Simulation summary

| Crystal | Space group | Case | Method | Result |
|---|---|---|---|---|
| orthorhombic NbGeO4 | Cmmm | (1+1) SL | r2SCAN | mean distance from Nb to its 6 nearest neighbours 2.043 Å |
| montroydite (HgO) | - | - | sX-LDA | median energy of the optical transitions 6.539 eV |